r2SCAN-D4//ωB97X-D3(BJ) gives the gas-phase ion-pair formation e⁻ + InMe2(O2CH) → InMe(O2CH)⁺ + CH3⁻ + e⁻ (remark: not checked against measurements) a 0 K thermochemical limit for the reaction of 9.48 eV.

PBE0-D3(BJ)//ωB97X-D3(BJ) gives the gas-phase ion-pair formation e⁻ + WO2(OH) → WO(OH)⁺ + O⁻ + e⁻ (remark: not checked against measurements) a 0 K thermochemical limit for the reaction of 13.77 eV.

CCSD(T)//ωB97X-D3(BJ) predicts that the gas-phase ion-pair dissociation e⁻ + GaCl<sub>2</sub>(NH<sub>3</sub>) → GaCl(NH<sub>3</sub>)⁺ + Cl⁻ + e⁻ (remark: not checked against measurements) has a 0 K thermochemical limit for the reaction of 7.15 eV.

PBE0-D3(BJ)//ωB97X-D3(BJ) gives the gas-phase dissociative electron attachment e⁻ + WO2(OH)(OtBu) → WO2(OH) + OtBu⁻ (remark: not checked against measurements) a 0 K thermochemical limit for the reaction of 3.09 eV.

CCSD(T)//ωB97X-D3(BJ) predicts that the gas-phase EI fragmentation SnH<sub>2</sub>Cl<sub>2</sub> + e⁻ → [SnH<sub>2</sub>Cl]⁺ + Cl + 2e⁻ (remark: not checked against measurements) has a 0 K thermochemical limit for the reaction of 11.74 eV.

CCSD(T)//ωB97X-D3(BJ) gives the gas-phase dissociative electron attachment e⁻ + SiMeF → SiMe + F⁻ (remark: not checked against measurements) a 0 K thermochemical limit for the reaction of 2.97 eV.

CCSD(T)//ωB97X-D3(BJ) gives the gas-phase dissociative ionization e⁻ + GaH3(OH2) → GaH3⁺ (as loosely held pieces) + H2O + 2 e⁻ (remark: not checked against measurements) a 0 K thermochemical limit for the reaction of 10.75 eV.

r2SCAN-D4//ωB97X-D3(BJ) gives the gas-phase dissociative electron attachment e⁻ + SnMe3(CH2SiMe3) → SnMe2(CH2SiMe3) + CH3⁻ (remark: not checked against measurements) a 0 K thermochemical limit for the reaction of 2.81 eV.

B2GP-PLYP-D3(BJ)//ωB97X-D3(BJ) predicts that the gas-phase ion-pair formation e⁻ + IrCp(CO)(PF3) → IrCp(PF3)⁻ + CO⁺ + e⁻ (remark: not checked against measurements) has a 0 K thermochemical limit for the reaction of 15.42 eV.

r2SCAN-D4//ωB97X-D3(BJ) gives the gas-phase ion-pair formation e⁻ + AlMe2(OPh) → AlMe2⁺ + OPh⁻ + e⁻ (remark: not checked against measurements) a 0 K thermochemical limit for the reaction of 8.23 eV.

ωB97M-V//ωB97X-D3(BJ) predicts that the gas-phase dissociative electron attachment e⁻ + InF3(NCMe) → InF2(NCMe)⁻ (as loosely held pieces) + F (NCMe: acetonitrile) (remark: not checked against measurements) has a 0 K thermochemical limit for the reaction of 1.62 eV.

PBE0-D3(BJ)//ωB97X-D3(BJ) predicts that the gas-phase dissociative ionization e⁻ + SiMe3(iPr) → SiMe3⁺ + iPr + 2 e⁻ (remark: not checked against measurements) has a 0 K thermochemical limit for the reaction of 9.63 eV.

ωB97M-V//ωB97X-D3(BJ) gives F⁻ production by DEA to gas-phase CHF<sub>2</sub>CN with CHFCN as the neutral fragment (parent molecule: difluoroacetonitrile) (remark: not checked against measurements) a 0 K thermochemical limit for the reaction of 1.21 eV.

r2SCAN-D4//ωB97X-D3(BJ) gives the gas-phase dissociative ionization e⁻ + W(NtBu)2(NMe2)2 → W(NtBu)(NMe2)2⁺ + NtBu + 2 e⁻ (remark: not checked against measurements) a 0 K thermochemical limit for the reaction of 10.86 eV.

r2SCAN-D4//ωB97X-D3(BJ) predicts that gas-phase dissociative attachment (e + InBr<sub>3</sub>(CO) → CO + InBr<sub>3</sub>⁻) (remark: not checked against measurements) has a 0 K thermochemical limit for the reaction of -2.21 eV.

ωB97M-V//ωB97X-D3(BJ) predicts that dissociative electron ionisation of an isolated RuOCl₂ molecule giving neutral RuCl₂, O⁺ and 2 outgoing electrons (remark: not checked against measurements; a ground state's spin is unsure) has a 0 K thermochemical limit for the reaction of 17.83 eV.

ωB97M-V//ωB97X-D3(BJ) gives the gas-phase ion-pair formation e⁻ + In(allyl)Me2 → InMe2⁺ + allyl⁻ + e⁻ (remark: not checked against measurements) a 0 K thermochemical limit for the reaction of 7.42 eV.

CCSD(T)//ωB97X-D3(BJ) predicts that the gas-phase ion-pair dissociation e⁻ + FeI(CO)<sub>2</sub> → Fe(CO)<sub>2</sub>⁺ + I⁻ + e⁻ (remark: not checked against measurements) has a 0 K thermochemical limit for the reaction of 6.51 eV.

B2GP-PLYP-D3(BJ)//ωB97X-D3(BJ) predicts that the gas-phase electron-impact dissociative ionization GeHCl + e⁻ → H⁺ + GeCl + 2e⁻ (remark: not checked against measurements) has a 0 K thermochemical limit for the reaction of 16.28 eV.

B2GP-PLYP-D3(BJ)//ωB97X-D3(BJ) predicts that gas-phase negative ion formation via e⁻ + SnF<sub>2</sub>Cl<sub>2</sub> → SnF<sub>2</sub>Cl⁻ + Cl (remark: not checked against measurements) has a 0 K thermochemical limit for the reaction of -0.66 eV.

ωB97M-V//ωB97X-D3(BJ) gives the gas-phase dissociative electron attachment e⁻ + PhSH → Ph + SH⁻ (parent molecule: benzenethiol) (remark: not checked against measurements) a 0 K thermochemical limit for the reaction of 1.48 eV.

CCSD(T)//ωB97X-D3(BJ) gives the gas-phase dissociative ionization e⁻ + Me2NNH2 → CH3N(CH2)NH2⁺ + H + 2 e⁻ (parent molecule: 1,1-dimethylhydrazine) a 0 K thermochemical limit for the reaction of 9.51 eV.

r2SCAN-D4//ωB97X-D3(BJ) gives the gas-phase ion-pair formation e⁻ + ZnH(NHtBu) → Zn(NHtBu)⁺ + H⁻ + e⁻ (remark: not checked against measurements) a 0 K thermochemical limit for the reaction of 10.10 eV.

ωB97M-V//ωB97X-D3(BJ) gives gas-phase negative ion formation via e⁻ + MoCl<sub>2</sub>Br<sub>2</sub> → MoClBr<sub>2</sub>⁻ + Cl (remark: not checked against measurements) a 0 K thermochemical limit for the reaction of 0.63 eV.